Calculated properties

| formula | symmetry | case | method | result |
|---|---|---|---|---|
| MgGePAs(11-20) surface | R3m, rhombohedral | t_film = 6.0 Å | PBE+D3 | theoretical band gap 0.00 eV |
| BiSbSe2Te | R3m, rhombohedral | - | PBE+D3(BJ) | hole mass (harmonic mean over directions) 0.128 m_e; shear modulus (Hill average) 24.63 GPa; Young's modulus (Hill average) 61.22 GPa; elastic constant C11 83.61 GPa; elastic constant C12 24.11 GPa |
| YScAl3N5 | Cm, monoclinic | - | DFT-PBEsol | volume 10.2 Å³/atom |
| BaCa2Ta3O9 | P-3m1, trigonal | - | DFT-PBEsol | formation energy -2.91 eV/atom |